## H-passivated Si(111) with a single H on every outermost Si atom, reaction Si-H* + SiH(NMe2)3 → Si-SiH(NMe2)2* + HNMe2 (ligand exchange on a hydrogen-ended surface), computational cell spanning 1.15 nm^2
r2SCAN+rVV10 results
remark: the saddle covers only part of the step
TS bond length of the new H-N bond: 1.02 angstrom
Si–Si separation in the transition state (bond formed in the reaction): 2.50 angstrom
saddle-point distance R(Si···H) of the bond broken in the reaction: 2.75 angstrom
saddle-point distance R(Si···N) of the bond broken in the reaction: 2.34 angstrom

## clean Pt(111), reaction N2H4 → NHNH2* + H* (dissociative adsorption), 1.07 nm² simulation cell
r2SCAN+rVV10 results
remark: its electronic state is in doubt
R(H-N) in the transition-state geometry, bond broken: 1.54 angstrom
lower bound on the imaginary frequency of the transition state: 766 cm^-1

## β-Si3N4(0001) with NH2 at 6.0 × 10¹⁴ cm⁻² and NH at 6.0 × 10¹⁴ cm⁻², reaction N-Zr(C5H5)(NMe2)2* + N2H4 → N-Zr(C5H5)(NMe2)(NHNH2)* + HNMe2 (co-reactant's ligand exchange; following N-H* + ZrCp(NMe2)3 → N-Zr(C5H5)(NMe2)2* + HNMe2; the grafted Zr is bonded to one NH of the surface), computational cell spanning 1.50 nm^2
r2SCAN+rVV10 results
TS bond length of the new H-N bond: 1.25 angstrom
TS bond length of the new Zr-N bond: 2.40 angstrom
saddle-point distance R(N···H) of the bond broken in the reaction: 1.32 angstrom
saddle-point distance R(Zr···N) of the bond broken in the reaction: 2.39 angstrom
lower bound on the imaginary frequency of the transition state: 965 cm^-1

## hydroxylated monoclinic ZrO2(001), with 7.5 bridging OH per nm², reaction O-Ti(NMe2)3* + H2O → O-Ti(NMe2)2(OH)* + HNMe2 (co-reactant's ligand exchange; following O-H* + Ti(NMe2)4 → O-Ti(NMe2)3* + HNMe2; the grafted Ti is bonded to two O and one OH of the surface), computational cell spanning 1.07 nm^2
r2SCAN+rVV10 results
TS bond length of the new H-N bond: 1.34 angstrom
TS bond length of the new Ti-O bond: 2.36 angstrom
saddle-point distance R(O···H) of the bond broken in the reaction: 1.14 angstrom
saddle-point distance R(Ti···N) of the bond broken in the reaction: 2.13 angstrom
lower bound on the imaginary frequency of the transition state: 535 cm^-1